DFT results

compound  space group  theory  remark  magnetic moment [μB/atom]
Ba3(BO3)As  #194  r²SCAN0  -  0.0
NiPtO2  #166  r2SCAN  -  0.3
Cd2Ge3O8  #212  r2SCAN  -  0.0
P2Se3  #14  r²SCAN+rVV10  -  0.0
PuPt3  #221  r2SCAN  -  1.1
PdPtTe3  #166  r²SCAN+rVV10  -  0.0
SrPd6Sn4  #187  PBEsol  -  0.0
LaRhAl6  P4/mmm  r2SCAN  -  0.0
HfMnSi  Pnma  r2SCAN  -  0.0
OsGa  Pm-3m  r2SCAN  -  0.0
Cs2CdSnTe4  #121  r²SCAN+rVV10  -  0.0
LiGa2AsSe2  #119  r2SCAN  -  0.0
Mn4RhS8  #160  r2SCAN  -  0.4
ilmenite-type CdTiO3  -  HSE06+D3  -  0.0
KBaAg2Te4  #107  r²SCAN+rVV10  -  0.0
Ti3AsN  #63  r2SCAN  -  0.0
hexagonal Li3Sb  P63/mmc  r2SCAN  -  0.0
CoNiCuGe2  #51  r2SCAN  -  0.0
Ca3MgH2  #63  r2SCAN  -  0.0
EuIrSi3  #107  r2SCAN  -  0.0
Na3RhF6  #225  r²SCAN+rVV10  -  0.0
Sc3PbS  #63  r2SCAN  -  0.0
Pr2NiSn6  #65  r2SCAN  4f moments left out  0.0
Ba2Ag2ThSe5  #12  r²SCAN+rVV10  -  0.0